r2SCAN predicts that Pd₈InBi₂ in Immm has a net moment of 0.00 μB per atom.